Within r²SCAN, an oxygen vacancy defect in HfSiO₄ [I4₁/amd, No. 141] (total magnetization (μB): 0 for q = +2, 1 for q = +1) (remark: one charge is never the lowest (negative U); this method missed its lab check) is found to have a transition level above valence band (+2/+1) of 2.63 eV and a transition level below conduction band (+2/+1) of 3.36 eV.
Hydrogen at an interstitial site in baddeleyite (ZrO₂) (net magnetization 1 μB (q = 0), 0 μB (q = -1), metastable geometry for q = 0) was studied in DD-r2SCAN (remark: one charge is never the lowest (negative U)), where its transition level above valence band (0/-1) equals 3.00 eV and its transition level below conduction band (0/-1) equals 3.01 eV.
Within HSE, the nitrogen-on-oxygen substitutional defect in amorphous indium-gallium-zinc oxide (In:Ga:Zn molar ratio of 3:2:1) (O site originally coordinated by Zn (2.01 Å) and two In (2.04 and 2.10 Å)) (remark: a learned potential made the glass; not checked against measurements, and a related check on crystals missed; one site in one model) is found to have a transition level above valence band (+1/-1) of 1.41 eV.
Within DD-RSH-CAM, a hafnium substitutional on boron in cubic BAs (remark: spin-orbit coupling matters here, and is left out; less sure for a partly filled d or f shell; a charge may not be stable; this method missed its lab check) is found to have a transition level above valence band (+1/0) of 1.37 eV, a transition level below conduction band (+1/0) of 0.42 eV, a transition level above valence band (0/-1) of 1.60 eV and a transition level below conduction band (0/-1) of 0.19 eV.
Magnesium at an interstitial site in 2H-MoTe₂ [P6₃/mmc, No. 194] was studied in r2SCAN+rVV10 with HSE06 band edges (remark: a lower state may be missing; a charge may not be stable), where its transition level above valence band (+2/+1) equals 0.97 eV and its transition level below conduction band (+2/+1) equals 0.22 eV.
interstitial aluminum within the layer of free-standing single-layer 2H-WSe₂ was studied in r2SCAN+rVV10 with spin–orbit coupling (remark: the same atoms are lower as another defect; such values missed their lab check), where its transition level above valence band (0/-1) equals 0.87 eV, its transition level below conduction band (0/-1) equals 0.54 eV and its transition level relative to the vacuum level (0/-1) equals -4.22 eV.
Zr-site Ti in free-standing 1T-ZrSe₂ single layer was studied in HSE (remark: such values missed their lab check), where its transition level above valence band (0/-1) equals 0.96 eV, its transition level below conduction band (0/-1) equals 0.25 eV and its transition level relative to the vacuum level (0/-1) equals -5.22 eV.
Within PBEsol on r2SCAN geometries, one extra Sb atom in organosilicate glass (SiCOH) with a 1:1 methyl:Si ratio (average of the lowest-energy sites of the cells) (remark: not checked against measurements; the glass is a bond-switching model) is found to have a transition level above valence band (+2/+1) of 0.08 eV, a transition level above valence band (+1/0) of 2.13 eV and a transition level above valence band (0/-1) of 3.91 eV.
A mercury substitutional on silicon in zincblende Si₀.₅Ge₀.₅ (ordered alloy, total magnetic moment 2 μB for q = 0 and 1 μB for q = -1) was studied in DD-r2SCAN (remark: the spin is unsure), where its transition level above valence band (0/-1) equals 0.34 eV and its transition level below conduction band (0/-1) equals 0.76 eV.
A titanium substitutional on hafnium in monoclinic HfO₂ [P2₁/c, No. 14] (total magnetization (μB): 1 for q = -1, 2 for q = -2) was studied in HSE, where its transition level above valence band (-1/-2) equals 5.32 eV and its transition level below conduction band (-1/-2) equals 0.40 eV.
A carbon substitutional on oxygen neighboring a nitrogen substitutional on oxygen in ordered Hf₀.₅Zr₀.₅O₂ [Pc, No. 7] (chemically ordered alloy, most stable configuration at every charge state) was studied in HSE (remark: its two charges lie on unlike sites or axes; not checked against measurements), where its transition level above valence band (+3/+1) equals 2.95 eV, its pressure coefficient of the transition level's height above the valence band (+3/+1) equals -7 meV/GPa and its pressure coefficient of the transition level's depth below the conduction band (+3/+1) equals 18 meV/GPa.
Within DD-RSH-CAM, a cadmium substitutional on gallium in ordered Ga₀.₁₂₅Al₀.₈₇₅N [Cm, No. 8] (ordered alloy) (remark: a lower state may be missing; this method missed its lab check) is found to have a transition level above valence band (+1/0) of 0.95 eV, a transition level below conduction band (+1/0) of 5.04 eV, a transition level above valence band (0/-1) of 1.54 eV and a transition level below conduction band (0/-1) of 4.45 eV.
Within r2SCAN+rVV10 with HSE06 band edges, Er on W's site in 2H-WS2 [P63/mmc] (remark: the carriers may be the host's own; this method missed its lab check; 4f levels left out) is found to have a transition level above valence band (0/-1) of 0.13 eV, a transition level below conduction band (0/-1) of 1.45 eV, a transition level above valence band (-1/-2) of 0.98 eV and a transition level below conduction band (-1/-2) of 0.60 eV.
Within HISS, W on Ga's site in zinc-blende GaP [F-43m] (net spin 1 μB at charge 0 and 0 μB at charge -1) (remark: this method missed its lab check) is found to have a transition level above valence band (0/-1) of 1.84 eV and a transition level below conduction band (0/-1) of 0.70 eV.
Within DD-PBE0 on r2SCAN geometries, interstitial Na in organosilicate glass (SiCOH) with a CH3/Si ratio of 2/3 (average of the lowest-energy sites of the cells) (remark: not checked against measurements; the glass is a bond-switching model; charge or spin leaves the guest in some cells) is found to have a transition level above valence band (+1/0) of 8.21 eV.
Within DD-r2SCAN, chlorine at an interstitial site in diamond cubic Si [Fd-3m, No. 227] (total magnetization (μB): 0 for q = +1, 1 for q = 0) is found to have a transition level above valence band (+1/0) of 1.02 eV and a transition level below conduction band (+1/0) of 0.12 eV.
Within DD-r2SCAN, a mercury substitutional on silicon in 4H-SiC [P6₃mc, No. 186] (h configuration on the Si sublattice, M(q = 0) = 2 μ_B, M(q = -1) = 1 μ_B) is found to have a transition level above valence band (0/-1) of 1.22 eV and a transition level below conduction band (0/-1) of 2.28 eV.
Within G0W0 from r2SCAN + r2SCAN relaxation energies, a gold substitutional on titanium in rutile (TiO₂) (remark: spin-orbit coupling matters here, and is left out; less sure for a partly filled d or f shell; the host's gap is unsure; not converged with the cell's size; not checked against measurements) is found to have a transition level above valence band (+1/-1) of 1.39 eV.
Within DD-RSH-CAM, a germanium substitutional on molybdenum in 3R-MoS₂ is found to have a transition level above valence band (0/-1) of 0.23 eV, a transition level below conduction band (0/-1) of 1.15 eV, a transition level above valence band (-1/-2) of 0.65 eV and a transition level below conduction band (-1/-2) of 0.73 eV.
Within DD-RSH-CAM, interstitial Mn in β-Si3N4 [P63/m] (remark: a lower state may be missing; less sure for a partly filled d or f shell; this method missed its lab check) is found to have a transition level above valence band (+2/+1) of 4.33 eV, a transition level below conduction band (+2/+1) of 2.55 eV, a transition level above valence band (+1/-2) of 5.68 eV and a transition level below conduction band (+1/-2) of 1.20 eV.
Br on O's site in α-Al2O3 [R-3c] (net spin 1 μB at charge 0 and 0 μB at charge -1) was studied in HISS (remark: one charge is never the lowest (negative U); this method missed its lab check), where its transition level above valence band (0/-1) equals 8.07 eV and its transition level below conduction band (0/-1) equals 1.37 eV.
Within r2SCAN with HSE06 band edges, a palladium substitutional on silicon in ordered Ge₀.₂₅Si₀.₇₅ [P-4m2, No. 115] (ordered alloy, Wyckoff 1c, site NN: 4 Si, d_avg = 2.36 Å) (remark: less sure for a partly filled d or f shell; this method missed its lab check) is found to have a transition level above valence band (+1/0) of 0.31 eV, a transition level below conduction band (+1/0) of 0.61 eV, a transition level above valence band (0/-1) of 0.72 eV and a transition level below conduction band (0/-1) of 0.21 eV.
Within HSE06 + a hydrogenic model with r2SCAN's band mass, copper at an interstitial site in zincblende AlP (remark: a lower state may be missing; not converged with the cell's size; less sure for a partly filled d or f shell; this method missed its lab check) is found to have a transition level above valence band (+1/0) of 2.23 eV and a transition level below conduction band (+1/0) of 0.05 eV.
Within DD-RSH-CAM, an iridium substitutional on yttrium in bixbyite Y₂O₃ (substitutional site 8a, coordination number 6 with O ligands, mean bond length at the site 2.28 Å) (remark: spin-orbit coupling matters here, and is left out; less sure for a partly filled d or f shell; the host's gap may be too wide) is found to have a transition level above valence band (+3/+2) of 1.56 eV, a transition level below conduction band (+3/+2) of 5.52 eV, a transition level above valence band (+2/+1) of 2.47 eV, a transition level below conduction band (+2/+1) of 4.61 eV, a transition level above valence band (+1/0) of 3.44 eV and a transition level below conduction band (+1/0) of 3.64 eV.
Within G0W0 from r2SCAN + r2SCAN+rVV10 relaxation energies, a phosphorus substitutional on boron in hexagonal BN (remark: the host's gap may be too narrow; not converged with the cell's size; not checked against measurements) is found to have a transition level above valence band (+1/0) of 1.87 eV.
Within r²SCAN, a germanium substitutional on nitrogen in alpha-GaN (energetically preferred configuration in each charge state) (remark: not checked against measurements) is found to have a transition level above valence band (0/-1) of 1.42 eV, a pressure coefficient of the transition level's height above the valence band (0/-1) of 7 meV/GPa and a pressure coefficient of the transition level's depth below the conduction band (0/-1) of 29 meV/GPa.
Within r2SCAN+rVV10 with spin–orbit coupling, Hf on Se's site in free-standing monolayer 1T-HfSe2 (remark: the same atoms are lower as another defect; such values missed their lab check) is found to have a transition level above valence band (+1/0) of 0.53 eV, a transition level below conduction band (+1/0) of 0.25 eV, a transition level relative to the vacuum level (+1/0) of -5.18 eV, a transition level above valence band (0/-1) of 0.86 eV, a transition level below conduction band (0/-1) of -0.08 eV and a transition level relative to the vacuum level (0/-1) of -4.85 eV.
A vanadium substitutional on zirconium in ordered PbZr₀.₅Ti₀.₅O₃ [R3m, No. 160] was studied in HSE (remark: less sure for a partly filled d or f shell; the host's gap is unsure; this method missed its lab check), where its transition level above valence band (+1/0) equals 1.80 eV, its transition level below conduction band (+1/0) equals 2.13 eV, its transition level above valence band (0/-1) equals 2.29 eV and its transition level below conduction band (0/-1) equals 1.64 eV.
Interstitial W in Ta3N5 [Cmcm] was studied in G0W0 from r2SCAN + r2SCAN relaxation energies (remark: a lower state may be missing; spin-orbit coupling matters here, and is left out; less sure for a partly filled d or f shell; a charge may not be stable; not converged with the cell's size; not checked against measurements), where its transition level above valence band (+3/+2) equals 1.29 eV.
Molybdenum at an interstitial site in w-InN was studied in HSE (remark: an unsure finite-size correction; a lower state may be missing; the guest may have taken a host atom's site; less sure for a partly filled d or f shell; a charge may not be stable; this method missed its lab check), where its transition level above valence band (+6/+5) equals 0.04 eV and its transition level below conduction band (+6/+5) equals 0.64 eV.
Interstitial Cr in MgO [Fm-3m] was studied in DD-RSH-CAM (remark: a lower state may be missing; less sure for a partly filled d or f shell; the host's gap may be too wide; the guest may have taken a host atom's site; this method missed its lab check), where its transition level above valence band (+3/+2) equals 3.95 eV and its transition level below conduction band (+3/+2) equals 4.57 eV.
Within HSE, Cu on Ga's site in free-standing monolayer GaS (remark: such values missed their lab check) is found to have a transition level above valence band (0/-1) of 1.74 eV, a transition level below conduction band (0/-1) of 1.50 eV, a transition level relative to the vacuum level (0/-1) of -5.04 eV, a transition level above valence band (-1/-2) of 2.85 eV, a transition level below conduction band (-1/-2) of 0.39 eV and a transition level relative to the vacuum level (-1/-2) of -3.92 eV.